Formula  Space group  Theory  Magnetization M [Bohr magnetons per atom]
rhombohedral monocalcium dialuminate (CaAl₄O₇)  R3̄, No. 148  r2SCAN+rVV10  0.0
trigonal NiTiP₈  P3̄1c, No. 163  DFT-r2SCAN  0.0